Q: What does DFT (r2SCAN) give for ordered Mg0.5Zn0.5SiAs2 (I-4, No. 82)?
A: The calculated least direct gap is 1.49 eV.

Task: estimate the r²SCAN with HSE06 band edges result for a cobalt substitutional on gallium in Ag2GaBO4 (I-4, No. 82) (remark: further charges may be stable).
Answer: zero phonon line (electron capture at charge +1) 1.13 eV, relaxation energy (electron capture at charge +1) 0.39 eV, mean phonon energy (electron capture at charge +1) 86 meV, lower bound on the Huang Rhys factor (electron capture at charge +1) 4.5, classical barrier to nonradiative capture (electron capture at charge +1) 0.36 eV and emission peak if radiative (electron capture at charge +1) 0.75 eV